DFT results

r²SCAN+U gives K2Ni2O3 (P21/c) an incompressibility of 78 GPa.
DFT-r2SCAN predicts that Ba4ZrN4 (P-1) has an incompressibility of 56 GPa.
DFT-r2SCAN gives Rb2WO2F4 (Ama2) an incompressibility of 29 GPa.
DFT-r2SCAN predicts that RuIrSb5Te (C2/m) has an incompressibility of 102 GPa.